- AuAsO3 in C2/m: r2SCAN + spin-orbit coupling (remark: The undoped crystal's own electrons and holes change the coefficient by 10 μV/K or more up to 10²⁰ per cm³ at 300 K, up to 10²⁰ at 600 K and up to 10²¹ at 900 K, and the second set's often at heavier doping and lower temperature too. Those values, of which some even have their sign reversed, hang on the overlap, and on giving electrons and holes the same relaxation time. r2SCAN can close a real gap. HSE06 gives these bands a gap of 0.30 eV) n_i at room temperature 3.3e+19 per cm³, n_i at 600 K 9.1e+19 per cm³, n_i at 900 K 1.6e+20 per cm³
- Al2Sr3P4 in C2/c: HSE06 + spin-orbit coupling n_i at 900 K 3.2e+14 per cm³